Computed values

1. P/InP(110) (single adatom, bare surface): HSE06//r2SCAN+rVV10 (remark: the same calculation in r2SCAN+rVV10 missed its lab check on barriers) hopping diffusion barrier in the easiest direction 0.742 eV, hopping diffusion barrier in the second easiest direction 0.940 eV
2. a single Co adatom on Os(0001): RPBE (remark: the same calculation in r2SCAN+rVV10 missed its lab check on barriers) hopping diffusion barrier in the easiest direction 0.301 eV
3. single Rh atom adsorbed on Ir(110): RPBE (remark: the same calculation in r2SCAN+rVV10 missed its lab check on barriers) hopping diffusion barrier in the easiest direction 0.689 eV, hopping diffusion barrier in the second easiest direction 1.271 eV, barrier for exchange with a surface atom 1.164 eV
4. single W adatom on Cu(111) with both in-plane lattice constants reduced by 1.5%: DFT-PBEsol (remark: not checked against measurements) hopping diffusion barrier in the easiest direction 0.033 eV
5. isolated Ir adatom on O-terminated TiN(111) (a full O monolayer in place of the next N layer): RPBE (remark: the same calculation in r2SCAN+rVV10 missed its lab check on barriers; the adatom is metastable, as it's lower once it enters or rearranges the surface; it may sink or react before it hops; an idealized termination) hopping diffusion barrier in the easiest direction 0.696 eV
6. single ruthenium adatom on two pseudomorphic layers of Ag on Ru(0001): DFT-PBEsol (remark: not checked against measurements; the adatom is metastable, as it's lower once it enters or rearranges the surface; the added element's arrangement is assumed) hopping diffusion barrier in the easiest direction 0.053 eV, barrier for exchange with a surface atom 0.650 eV
7. individual Ru adatom on Ta(110) at +3% (tensile) in-plane biaxial strain: DFT-PBEsol (remark: not checked against measurements) hopping diffusion barrier in the easiest direction 0.749 eV
8. a single Mg adatom on bare θ-TaN(0001), ending in Ta: RPBE (remark: the same calculation in r2SCAN+rVV10 missed its lab check on barriers) hopping diffusion barrier in the easiest direction 0.128 eV
9. individual Mo adatom on Co(0001) at +3% (tensile) in-plane biaxial strain: RPBE (remark: not checked against measurements; functionals disagree on its spin) hopping diffusion barrier in the easiest direction 0.319 eV
10. a single In adatom on Mo(110): RPBE (remark: the same calculation in r2SCAN+rVV10 missed its lab check on barriers) hopping diffusion barrier in the easiest direction 0.200 eV
11. isolated Cu adatom on one Ru layer pseudomorphic with Rh(111): DFT-PBEsol (remark: not checked against measurements; the added element's arrangement is assumed) hopping diffusion barrier in the easiest direction 0.122 eV
12. a single Ni adatom on monolayer MoS2 under 1.5% of biaxial tension: DFT-PBEsol (remark: the same calculation in r2SCAN+rVV10 missed its lab check on barriers) hopping diffusion barrier in the easiest direction 0.869 eV
13. adsorbed Pd monomer on the p(2×2) buckled-dimer phase of clean Si(100): HSE06//r2SCAN+rVV10 (remark: the same calculation in r2SCAN+rVV10 missed its lab check on barriers) hopping diffusion barrier in the easiest direction 0.410 eV, hopping diffusion barrier in the second easiest direction 0.466 eV
14. single Ir atom adsorbed on Al(111): DFT-PBEsol (remark: the same calculation in r2SCAN+rVV10 missed its lab check on barriers; the adatom is metastable, as it's lower once it enters or rearranges the surface) hopping diffusion barrier in the easiest direction 0.244 eV, barrier for exchange with a surface atom 0.190 eV
15. isolated Ru adatom on a 1T-HfS2 monolayer: DFT-PBEsol (remark: the same calculation in r2SCAN+rVV10 missed its lab check on barriers; assumes that the spin changes freely along the path) hopping diffusion barrier in the easiest direction 1.091 eV
16. a single F adatom on bare AlN(10-10): rev-vdW-DF2 (remark: the same calculation in r2SCAN+rVV10 missed its lab check on barriers) hopping diffusion barrier in the easiest direction 0.390 eV, hopping diffusion barrier in the second easiest direction 2.843 eV
17. a single F adatom on bare α-Al2O3(0001): HSE06//r2SCAN+rVV10 (remark: the same calculation in r2SCAN+rVV10 missed its lab check on barriers) hopping diffusion barrier in the easiest direction 2.050 eV
18. single silver adatom on Ag(111) under a 3% biaxial compressive strain: RPBE (remark: not checked against measurements) hopping diffusion barrier in the easiest direction 0.039 eV
19. single Mo adatom on the W(110) surface whose outermost layer is one-quarter Ir: DFT-PBEsol (remark: not checked against measurements; the added element's arrangement is assumed) hopping diffusion barrier in the easiest direction 1.290 eV
20. single Al atom adsorbed on Ni(111): r2SCAN+rVV10 (remark: this method missed its lab check on barriers) hopping diffusion barrier in the easiest direction 0.083 eV
21. a single W adatom on monolayer WS2: rev-vdW-DF2 (remark: the same calculation in r2SCAN+rVV10 missed its lab check on barriers; the adatom is metastable, as it's lower once it enters or rearranges the surface) hopping diffusion barrier in the easiest direction 0.448 eV
22. lone niobium adatom on the graphene surface: rev-vdW-DF2 (remark: the same calculation in r2SCAN+rVV10 missed its lab check on barriers; assumes that the spin changes freely along the path; functionals disagree on its spin) hopping diffusion barrier in the easiest direction 0.361 eV
23. Mo/TiC(100) (single adatom, bare surface): RPBE (remark: the same calculation in r2SCAN+rVV10 missed its lab check on barriers) hopping diffusion barrier in the easiest direction 1.069 eV
24. a single Ge adatom on bare Ge(100), with buckled dimers (p(2×2)): HSE06//r2SCAN+rVV10 (remark: the same calculation in r2SCAN+rVV10 missed its lab check on barriers) hopping diffusion barrier in the easiest direction 0.598 eV, hopping diffusion barrier in the second easiest direction 1.185 eV